Crystal	Symmetry	Method	Theoretical band gap [eV]
Ca4AlGa3Si4H4	P3m1	HSE06	0.57